{"formula": "F adsorbed on clean diamond C(100)-2×1 with unbuckled dimers, 23.7 atoms/nm²", "case": "removal of one surface atom as CF2(g), A = 1.01 nm² per surface cell", "xc": "rev-vdW-DF2//r2SCAN+rVV10", "remark": "not checked against measurements; a rebuilt layer, which a real surface needn't reach; an upper bound; r2SCAN+rVV10's magnetism here may be an artefact", "E_rem, lowest value among the sites found, any ligands sourced from the surface [eV]": 2.57}
{"formula": "charge-compensated Sc-doped tetragonal ZrO2 (P42/nmc) with Sc on 6.25% of cation sites and vacancies on 1.56% of O sites", "case": "Zr30Sc2O63 SQS supercell, one configuration, matched to the polar phase's (111) plane at +1% biaxial strain, own lowest-energy orientation", "xc": "r2SCAN+rVV10", "remark": "not checked against measurements", "average high-frequency dielectric constant ε∞": 5.04}
{"formula": "4H-silicon carbide", "sg": "No. 186", "case": "P_C–V_C complex, 4H polytype, charge +2, spin 1/2, on the quasi-cubic site of C and the quasi-cubic site of C, about C1 symmetry, nucleus: P with 4 Si at 2.16 to 2.21 Å, part of the defect, 3.56 Å from the atom with the most spin", "xc": "r2SCAN on HSE06 geometries", "remark": "the isotropic part lacks core polarization", "isotropic ³¹P hyperfine coupling constant [MHz]": -3.31, "dipolar ³¹P hyperfine coupling T (A∥ = A_iso + 2T) [MHz]": 3.90}
{"formula": "OH-terminated α-cristobalite SiO2(101) (single silanols, 4.9 OH/nm²)", "case": "reaction O-H* + SiMe3(NMe2) → O-SiMe3* + HNMe2 (SiMe3(NMe2) = (dimethylamino)trimethylsilane), A = 1.63 nm², P = 10 Pa", "xc": "transition-state theory on rev-vdW-DF2//r2SCAN+rVV10", "remark": "this method missed its lab check on sticking probabilities", "activation energy of the reaction from the adsorbed state, from the local Arrhenius slope at 250 °C [eV]": 0.71, "decadic logarithm of the rate coefficient in s⁻¹ for reaction out of the adsorbed state at 250 °C": 4.6, "log10 of the reverse rate constant in s⁻¹ at 250 °C": 3.8, "log10 of the probability of reaction per gas-surface collision at 250 °C": -5.0}
{"formula": "antipolar orthorhombic HfO2 (Pbca) with 12.5% of the cations replaced by Nb and 6.25% of the anions by N", "case": "0 GPa, Hf28Nb4O60N4 quasirandom supercell, single configuration", "xc": "LDA", "remark": "not checked against measurements", "pseudocubic short-axis length [Å]": 4.931, "pseudocubic lattice parameter bpc, with apc ≤ bpc ≤ cpc [Å]": 4.993, "longest pseudocubic axis [Å]": 5.168}
{"formula": "the aqueous cleavage of the Si-N bond of Si(NHSiH3)2(NH2)-NH2 (a cluster model of silicon nitride) by acid hydrolysis with H3O⁺", "case": "3 further explicit waters, etchant at 1 mol/L, an alternative to the lowest path found, associative path", "xc": "ωB97M-V/C-PCM//B3LYP-D4", "remark": "this method missed its lab check; ωB97M-V's Si-N barriers are far below those from measured etch rates", "ΔG‡ at 25 °C (maximum rise in G from the reactants or any prior minimum) [kJ mol⁻¹]": 20.9}
{"formula": "aqueous cleavage of the Ga-O bond of Ga(OH)2(H2O)-OGa(OH)2(H2O) (a cluster model of Ga2O3) by oxalic acid", "case": "microsolvated by 3 extra waters, 1 mol/L etchant, metal binds the entering ligand first", "xc": "PBE0-D3(BJ)/SMD//B3LYP-D4", "remark": "this method missed its lab check; no saddle was found, so a constrained structure stands in for it; includes the metal's uptake of water; the metal may hold too few waters; forms with a further bridge, which can be much lower, were left out", "Gibbs free energy change ΔG on going from the separated reactants to the second TS (Ga–O bond formation) at 25 °C [kJ mol⁻¹]": -5.3}
{"formula": "amorphous oxide with a metal composition of In:Ga:Zn = 2:1:1", "case": "In atom (bonded to 5 O and 1 H; to 5 O without the defect; 2.13 Å from the defect) at interstitial H (charge -1; as H on metal; nearest metals In at 1.7 Å, In at 2.1 Å, Zn at 2.5 Å, In at 3.2 Å and In at 3.4 Å)", "xc": "LAK on r2SCAN geometries", "remark": "such values missed their lab check, which had only other elements; a learned potential made the glass; usually not the lowest form at this charge; includes a lasting rearrangement of the glass", "¹¹⁵In NMR quadrupolar coupling parameter C_Q [MHz]": 296}